K3CuSb2 (C2/c) / r2SCAN meta-GGA / density ρ 3.16 g/cm^3 / energy above the convex hull of competing phases 125 meV per atom / crystal binding energy relative to isolated atoms 2.28 eV atom⁻¹
Na2VO(SO4)2 (Cc) / r²SCAN+U+rVV10 / density ρ 2.80 g/cm^3 / energy above the convex hull of competing phases 30 meV per atom
tetragonal CuIn2LiTe4 (I-4, tetragonal) / r²SCAN+rVV10 / density ρ 5.42 g/cm^3 / energy above the convex hull of competing phases 6 meV per atom / crystal binding energy relative to isolated atoms 3.17 eV atom⁻¹
triclinic BiO5Y2 (P-1, triclinic) / r²SCAN+rVV10 / density ρ 6.68 g/cm^3 / energy above the convex hull of competing phases 55 meV per atom / crystal binding energy relative to isolated atoms 6.06 eV atom⁻¹
monoclinic O6RhSbTe (P2_1, monoclinic) / r²SCAN+rVV10 / density ρ 6.70 g/cm^3 / energy above the convex hull of competing phases 25 meV per atom / crystal binding energy relative to isolated atoms 4.39 eV atom⁻¹
triclinic MoO6PdRu (P-1, triclinic) / r2SCAN meta-GGA / density ρ 6.23 g/cm^3 / energy above the convex hull of competing phases 68 meV per atom / crystal binding energy relative to isolated atoms 5.05 eV atom⁻¹ / total DOS at the Fermi energy 0.22 per eV per atom
tetragonal CrNbO6V (P-42_1m, tetragonal) / r²SCAN+U / density ρ 5.12 g/cm^3 / energy above the convex hull of competing phases 12 meV per atom
triclinic NbO4Si (P1, triclinic) / r²SCAN+rVV10 / density ρ 3.80 g/cm^3 / energy above the convex hull of competing phases 48 meV per atom / crystal binding energy relative to isolated atoms 6.73 eV atom⁻¹ / total DOS at the Fermi energy 0.05 per eV per atom
monoclinic HfO6Th2 (P2_1/c, monoclinic) / r2SCAN meta-GGA / density ρ 9.78 g/cm^3 / energy above the convex hull of competing phases 51 meV per atom / crystal binding energy relative to isolated atoms 7.93 eV atom⁻¹
monoclinic LiNiO4V (C2/c, monoclinic) / r²SCAN+U / density ρ 4.36 g/cm^3 [observed: LiNiO4V (spinel, Fd-3m): density = 4.328 g/cm³ (X-ray density)]
tetragonal CuGaS2 (I4/mcm, tetragonal) / r2SCAN meta-GGA / density ρ 4.62 g/cm^3 / crystal binding energy relative to isolated atoms 3.62 eV atom⁻¹ [observed: CuGaS2 (chalcopyrite, I-42d): density = 4.29 g/cm³]
monoclinic Au2HfPtSr (P2_1/m, monoclinic) / r2SCAN meta-GGA / density ρ 12.88 g/cm^3 / energy above the convex hull of competing phases 53 meV per atom / crystal binding energy relative to isolated atoms 5.05 eV atom⁻¹ / total DOS at the Fermi energy 0.38 per eV per atom
orthorhombic AuIn2Zr2 (Pmm2, orthorhombic) / r2SCAN meta-GGA / density ρ 9.04 g/cm^3 / energy above the convex hull of competing phases 15 meV per atom / crystal binding energy relative to isolated atoms 4.45 eV atom⁻¹ / total DOS at the Fermi energy 0.27 per eV per atom
orthorhombic Co4La4Tl (Cmc2_1, orthorhombic) / r2SCAN meta-GGA / density ρ 7.66 g/cm^3 / energy above the convex hull of competing phases 30 meV per atom / crystal binding energy relative to isolated atoms 4.23 eV atom⁻¹ / total DOS at the Fermi energy 0.68 per eV per atom
trigonal N5Sc4Y (P-3m1, trigonal) / r2SCAN meta-GGA / density ρ 4.68 g/cm^3 / energy above the convex hull of competing phases 42 meV per atom / crystal binding energy relative to isolated atoms 6.51 eV atom⁻¹
Ge3Se4 (Pm) / r²SCAN+rVV10 / density ρ 5.12 g/cm^3 / energy above the convex hull of competing phases 95 meV per atom / crystal binding energy relative to isolated atoms 3.46 eV atom⁻¹ / total DOS at the Fermi energy 0.12 per eV per atom